Computed values

r²SCAN+U run on BaVO3 (P1) finished: density ρ = 6.02 g/cm3, decomposition energy ΔEd (compound minus competing phases) = 63 meV/atom
DFT (r2SCAN) run on KPtGa6(102) surface (P4/nmm) finished: E_surf = 0.8 J/m2
DFT (r2SCAN) run on YNiGa3Ge (I4mm) finished: formation enthalpy = -0.5 eV atom⁻¹
a learned potential, on slabs that it relaxed and DFT didn't run on Tl3Ga3SiSe8 (P-42c) finished: ⟨γ⟩_Wulff (MLIP-relaxed slabs, not DFT-relaxed) = 0.35 J/m2, surface area share of the dominant form in the equilibrium morphology (slabs relaxed by ML potential, not DFT) = 51 %, flatness of the equilibrium crystal shape from slabs relaxed with a machine-learning potential rather than DFT = 1, elongation of the equilibrium crystal shape from slabs relaxed with a machine-learned potential rather than DFT = 2.38, Wulff shape sphericity (MLIP-relaxed slabs, no DFT relaxation) = 0.84
DFT (r2SCAN) run on Pm32PN31 (Cm) (remark: 4f moments left out) finished: total magnetic moment per atom = 0.0 μB/atom
GW (G₀W₀@r²SCAN) run on Zn2VReO8 (C2) finished: calculated band gap = 5.2 eV
r²SCAN+rVV10 run on RbCuTe (P63/mmc) finished: total magnetic moment per atom = 0.0 μB/atom
HSEsol run on Sr5O4(O2) (C2/m) finished: total magnetic moment per atom = 0.0 μB/atom
DFT (r2SCAN) run on Lu3Al5O12 (Ia-3d) finished: atomic volume = 11 Å^3/atom
DFT (r2SCAN) run on Mn7Al2Bi6 (C2/m) finished: atomic volume = 22 Å^3/atom
DD-RSH-CAM with spin-orbit coupling run on ordered Hg0.5Cd0.5F2 (P4/mmm) finished: calculated band gap = 6.2 eV
r²SCAN+rVV10 run on ScZrGe2 (P2/c) finished: formation enthalpy = -0.9 eV atom⁻¹
hybrid DFT (HSE06) run on TbInSe2 (R-3m) (remark: 4f levels left out) finished: calculated band gap = 1.2 eV
DFT-PBEsol run on Pt2ZrAl(20-21) surface (P63/mmc) finished: E_surf = 2.2 J/m2
DFT (r2SCAN) run on MgInAlSiO6 (R3) finished: atomic volume = 9 Å^3/atom
DFT (r2SCAN) run on Mg2ZnN2(101) surface (I4/mmm) (remark: on (101), C next to Mg, H to Mg and N) finished: dissociative adsorption barrier of gas-phase CH4 (r2SCAN) = 0.88 eV, DFT-r2SCAN reaction barrier for CH4 dissociation from the adsorbed molecular precursor = 1.01 eV, CH4 dissociation TS energy (r2SCAN) = 0.88 eV
DFT (r2SCAN) run on Ba7Cl2F12(10-10) surface (P-6), alternate slab termination finished: E_surf = 0.5 J/m2
DFT (r2SCAN) run on Cu6AuO8 (Immm) finished: density ρ = 6.79 g/cm3, decomposition energy ΔEd (compound minus competing phases) = 16 meV/atom, E_coh per atom = 3.93 eV atom⁻¹, total DOS at the Fermi energy = 0.16 per eV per atom
DFT (r2SCAN) run on VSiO(PO4)2 (P-1) finished: largest local moment = 0.70 μB, saturation magnetization = 0.00 T, lowest energy among non-FM spin configurations, referenced to FM = -1 meV per magnetic atom
DFT (r2SCAN) run on Fe2Al3(100) surface (C2/m) finished: vacuum work function = 4.1 eV
r²SCAN+U run on NiTi(PO4)2 (P21/m) finished: bulk modulus B0 = 67 GPa
DFT (r2SCAN) run on Ti2Mo2N5(103) surface (C2/m) finished: E_surf = 1.4 J/m2
DFT (r2SCAN) run on Ta12MoO33 (C2) finished: atomic volume = 14 Å^3/atom
DFT (r2SCAN) run on Sc4MoSnB8Sb (P3m1) finished: density ρ = 5.39 g/cm3, E_coh per atom = 5.83 eV atom⁻¹, total DOS at the Fermi energy = 0.178 per eV per atom
r²SCAN+U run on FeAl5B3As8O32(AsO4) (C2), neutral O vacancy defect finished: change in total cell magnetization due to one vacancy = 0.00 μB
r²SCAN+rVV10 run on Mo4N3 (Imm2) finished: formation enthalpy = -0.5 eV atom⁻¹
r²SCAN+rVV10 run on Zn3In6P8 (I-4m2) finished: formation enthalpy = -0.3 eV atom⁻¹
DFT (r2SCAN) run on PrRu2Si2 (I4/mmm) finished: root mean square Fermi velocity = 6.04 10⁵ m/s, plasma energy along the a direction = 3.92 eV, unscreened plasma frequency along b = 3.92 eV, c-axis plasma frequency = 5.94 eV
DFT (r2SCAN) run on Fe2Pt3Al(121) surface (P21/m) finished: E_surf = 1.7 J/m2
DFT (r2SCAN) run on TlAgSi2O6 (C2/c) finished: atomic volume = 13 Å^3/atom
r²SCAN+rVV10 run on Mg3Nb6O11 (P-3m1) finished: shear modulus of elasticity = 95 GPa, modulus of elasticity = 246 GPa
DFT (r2SCAN) run on NaHf2Be3 (R-3m) finished: bulk modulus B0 = 39 GPa